Simulation summary

Q: What does r2SCAN+rVV10 give for α-copper(I) tetrachloroaluminate?
A: The energy cost of Cl2 loss is 2.54 eV per molecule and the first-step weight loss due to Cl2 release is 15.3 %.

Task: estimate the GGA-PBE result for HgNiMnO4 (Imma).
Answer: formation enthalpy -0.98 eV/atom

Task: estimate the PBE0 result for potassium hexafluorobismuthate (Fm-3m).
Answer: magnetization M 0.00 μ_B/atom

Q: What does r²SCAN give for ZrMnBe4 (F-43m)?
A: The density ρ is 4.60 g/cm³, the energy above the convex hull of competing phases is 70 meV per atom, the atomisation energy per atom is 4.19 eV/atom and the Fermi-level density of states is 0.24 per eV per atom.

Task: estimate the GGA-PBE result for beta-ZrNiH (Cmcm).
Answer: formation enthalpy -0.46 eV/atom

Q: What does GGA-PBEsol give for Y2Rh3PtSi4 (Ibam) (compare: mixture)?
A: The V_PBEsol is 16.09 Å³ per atom and the energy of formation ΔEf (GGA-PBEsol) is -1.164 eV/atom.

Task: estimate the r²SCAN result for LaBiTe (Pnma).
Answer: density ρ 7.90 g/cm³, energy above the convex hull of competing phases 50 meV per atom and atomisation energy per atom 4.20 eV/atom

Task: estimate the r2SCAN+D4 result for LaTeI (P21/c).
Answer: magnetization M 0.00 μ_B/atom

Task: estimate the HSE result for RbMn2I5 (C2).
Answer: theoretical Eg (direct) 4.38 eV

Q: What does r²SCAN give for VCuB (Pnma) (ISPIN = 1)?
A: The density ρ is 7.07 g/cm³, the atomisation energy per atom is 5.17 eV/atom and the Fermi-level density of states is 0.62 per eV per atom.

Q: What does GGA-PBE give for MnIr2 (Pnma)?
A: The magnetization M is 0.00 μ_B/atom.

Q: What does r²SCAN give for Hf2Co (Fd-3m)?
A: The volume per atom is 17.8 Å³ per atom.

Q: What does r²SCAN give for KInAt4 (I222)?
A: The volume per atom is 51.4 Å³ per atom.

Task: estimate the r2SCAN+rVV10 result for CsRbI2 (P4/mmm).
Answer: theoretical VBM–CBM gap 4.39 eV

Q: What does GGA-PBE give for WMoO6 (Pmn21)?
A: The magnetization M is 0.00 μ_B/atom.

Q: What does GGA-PBEsol give for Y2Ru3Al (P63/mmc)?
A: The volume per atom is 17.5 Å³ per atom.

Task: estimate the r²SCAN result for Sc2Co3RuSi4 (P-4m2).
Answer: modulus of rigidity 91.5 GPa and modulus of elasticity 233 GPa

Q: What does r2SCAN, harmonic give for Ra2MgUO6 (Fm-3m)?
A: The softest optical mode frequency at the Γ point (r2SCAN, negative for an unstable mode) is 89 cm⁻¹, the highest Γ-point phonon frequency without LO-TO splitting (r2SCAN) is 720 cm⁻¹, the r2SCAN minimum phonon frequency ω_min over cell-doubling modes (< 0 if imaginary) is 60 cm⁻¹, the softest unstable phonon frequency calculated with the r2SCAN functional (negative, or 0 if there is none) is 0 cm⁻¹, the upper limit of the r2SCAN phonon spectrum is 720 cm⁻¹ and the phonon DOS centroid (r2SCAN) is 270 cm⁻¹.

Q: What does r2SCAN+rVV10 give for RbRh2Te2 (I4/mmm) (remark: the magnetic order is undecided)?
A: The maximum local moment m_max is 0.34 μ_B, the μ_0M_s is 0.07 T, the absolute value of the spin polarization at EF is 22 % and the energy change from FM to the most stable non-FM ordering is 0.1 meV per magnetic atom.

Q: What does PBE force theorem, mean field give for Fe3Rh (Fm-3m) (transition: Curie)?
A: The MFA Curie temperature from force-theorem Jij is 1814 K.

Task: estimate the HSE result for thallic oxide (Pmma).
Answer: theoretical VBM–CBM gap 0.00 eV
Measurements on Tl2O3 (Ia-3) find a band gap of 1.4 eV (degenerate n-type).

Q: What does r²SCAN give for Ta2Be3Al (P63/mmc)?
A: The magnetization M is 0.00 μ_B/atom.

Task: estimate the r²SCAN result for K2Au2SnS4 (Fddd).
Answer: density ρ 4.88 g/cm³, energy above the convex hull of competing phases 19 meV per atom and atomisation energy per atom 3.41 eV/atom
Experiment gives K2Au2SnS4 (triclinic, P-1) a density of 4.941 g/cm³ (X-ray density).

Task: estimate the vdW-DF3-opt2 result for MgSiTe3 (C2/m).
Answer: formation enthalpy -0.28 eV/atom